Computed values

Calculations on Tl4Ce3YS8 (R-3m) (at 300 K) with r2SCAN+rVV10 yield a cubic forces at classical thermal displacements percent of harmonic of 20 and a four phonon percent of heat carrying phonons scattering of 19.

Calculations on LiYGa4 (P-6m2) with r2SCAN + spin-orbit coupling (remark: The undoped crystal's own electrons and holes change the coefficient by 10 μV/K or more up to 10²⁰ per cm³ at 300 K, up to 10²⁰ at 600 K and up to 10²⁰ at 900 K, and the second set's often at heavier doping and lower temperature too. Those values, of which some even have their sign reversed, hang on the overlap, and on giving electrons and holes the same relaxation time. r2SCAN can close a real gap. HSE06 gives these bands no gap) yield a undoped Seebeck coefficient (a, 300 K) of -11 μV/K, a undoped Seebeck coefficient (a, 600 K) of -22 μV/K, a undoped Seebeck coefficient (a, 900 K) of -30 μV/K, a undoped Seebeck coefficient (c, 300 K) of -21 μV/K, a undoped Seebeck coefficient (c, 600 K) of -36 μV/K and a undoped Seebeck coefficient (c, 900 K) of -44 μV/K.

Calculations on electrons in V₂HfO₇ (Pa3̄) with r2SCAN + spin-orbit coupling yield a Seebeck coefficient at 300 K (doping 1e+18 per cm³) of -588 μV/K, a Seebeck coefficient at 300 K (doping 1e+19 per cm³) of -391 μV/K, a Seebeck coefficient at 300 K (doping 1e+20 per cm³) of -202 μV/K and a Seebeck coefficient at 300 K (doping 1e+21 per cm³) of -65 μV/K.

With r2SCAN + spin-orbit coupling, we obtain for InAuS₂ (P6₃/mmc) (remark: The undoped crystal's own electrons and holes change the coefficient by 10 μV/K or more up to 10¹⁸ per cm³ at 900 K, and the second set's often at heavier doping and lower temperature too. Those values hang on the gap, and on giving electrons and holes the same relaxation time. r2SCAN usually makes a gap too narrow. HSE06 gives these bands a gap of 1.82 eV) a undoped Seebeck coefficient (900 K) of -308 μV/K.